DFT results

compound; space group; case; functional; result
praseodymium ruthenium bromide Pr6RuBr10; P-1, No. 2; (010) surface, terminated by Br over Br and Pr; r²SCAN+rVV10; surface energy 0.19 J/m2
zinc ruthenium oxide ZnRuO4; P2/c, No. 13; (001) surface, terminated by O over O and ZnRu; r²SCAN; moment within spheres of topmost atoms (Ru) 0.50 μB
Ca-Ga-Sn compound CaGaSn; P6_3/mmc, No. 194; (0001) surface, terminated by half a layer of Ca over Sn; r²SCAN; outer atoms move out from slab middle (Ca) -0.51 Å
V2O3(SeO4)2; C2/c, No. 15; substitutional Si impurity at the vanadium site (Si_V); DD-RSH-CAM; "transition level above valence band (+3/+2) 1.21 eV; transition level below conduction band (+3/+2) 4.24 eV; transition level above valence band (0/-1) 4.68 eV; transition level below conduction band (0/-1) 0.77 eV"